compound & symmetry & system & functional & remark & result \\
\hline
RuNiCu3 & I4mm & - & LDA & doubtful: it includes the strain energy of another functional's geometry & formation energy from the elements 0.20 eV per atom \\
AlGa$_{2}$In$_{2}$Sb$_{5}$ & Cm, monoclinic & - & MACE-MPA-0 (machine-learned potential) & - & formation energy from the elements -0.14 eV per atom \\
GaInS$_{2}$ & R3m, rhombohedral & 2D slab, 3-layer & PBE+D3(BJ) & doubtful & ionization energy 6.26 eV \\
B$_{2}$CrMo & I4$_{1}$md, tetragonal & (110) surface plane, film 4.3 angstroms in thickness & PBE & doubtful & electronic density of states near the Fermi level (within about 0.2 eV) 0.646 states/eV per atom \\
CsKMnH6 & F-43m & (110) surface, 9.0 Å film & PBE & - & maximum local spin moment 2.865 μB \\
cupric oxide & - & 2D slab & PBEsol & - & calculated E$_{gap}$ 0.00 eV \\
Al$_{2}$GaInN$_{2}$P$_{2}$ & Pm, monoclinic & - & MACE-MPA-0 (machine-learned potential) & - & bulk modulus 102 GPa \\
C$_{6}$HfIn$_{3}$Zr$_{2}$ & Pm, monoclinic & - & PET-OMAD-S (machine-learned potential) & - & formation energy from the elements 0.38 eV per atom \\
NiAl6 & R-3m & (11-20) surface, 4.2 Å film & EAM (force field) & - & E$_{surf}$ 1.22 J m-2 \\
Al2AsSb & P-4m2 & neutral Sb vacancy, 32-atom cell, from the pure elements & MACE-MPA-0 (machine-learned potential) & - & defect formation enthalpy ΔH$_{f}$ 2.51 eV \\
GeIrPt$_{3}$Si$_{3}$ & Pm, monoclinic & Ga$_{\mathrm{Pt}}$ (next to 1 Ge, 2 Ir, 2 Pt and 5 Si), Ga doping level: 16.7% & LAK & - & electronic density of states near the Fermi level (within about 0.4 eV) 0.262 states/eV per atom \\
Fe2Ni & I4/mmm & Cr substituting for Fe, under -2% of biaxial strain in the (001) plane, 5.56% Cr & PBE & doubtful & unit-cell parameter a 2.439 Å; lattice parameter c 11.28 Å; ⟨d⟩ from the doped site to its 12 NNs 2.519 Å; relative change in mean atomic volume -0.092 % \\
MoSe$_{3}$TeW & Pmn2$_{1}$, orthorhombic & 2D slab, 2-layer & rev-vdW-DF2 & - & calculated E$_{g}$^dir 0.961 eV \\
HfS$_{2}$Te$_{2}$Zr & - & 2D slab & PBEsol & - & electronic density of states near the Fermi level (within about 0.4 eV) 0.175 states/eV per atom \\
NaH & I4/mmm & neutral Na vacancy, under +1% of biaxial strain in the (001) plane, 32-atom cell, H-rich & PBE & - & defect formation enthalpy ΔH$_{f}$ 2.63 eV \\
cadmium fluoride & I4/mmm, tetragonal & O$_{\mathrm{F}}$, biaxial ε$_{∥}$ = -1.2% on (001), 6.25% O & PBEsol & - & net μ$_{spin}$ per cell 1 μB \\